{"formula": "monoclinic ordered Hf1.5Zr0.5Ni3", "sg": "Cm", "xc": "PET-OMat-S (machine-learned potential)", "cell volume per atom [Å^3/atom]": 15.1}
{"formula": "monoclinic In2Cs2As2O", "sg": "C2/m", "xc": "DFT (PBEsol)", "cell volume per atom [Å^3/atom]": 29.1}
{"formula": "tetragonal ordered Ga0.2Al0.8N", "sg": "I4/m", "xc": "DFT (PBEsol)", "cell volume per atom [Å^3/atom]": 8.5}
{"formula": "Ca2AuO2Cl", "sg": "R-3m", "xc": "HSE06 hybrid DFT", "cell volume per atom [Å^3/atom]": 19.1}
{"formula": "La2CoSi2", "sg": "C2/m", "xc": "PET-OMat-S (machine-learned potential)", "cell volume per atom [Å^3/atom]": 22.2}
{"formula": "orthorhombic Ni3Ir3GeSi5", "sg": "Pmm2", "xc": "MACE-MPA-0 (machine-learned potential)", "cell volume per atom [Å^3/atom]": 12.9}
{"formula": "cubic InNiCoHf", "sg": "F-43m", "xc": "DFT (PBEsol)", "cell volume per atom [Å^3/atom]": 14.7}
{"formula": "cubic Cu2P", "sg": "Fm-3m", "xc": "r²SCAN+D3(BJ)", "cell volume per atom [Å^3/atom]": 13.2}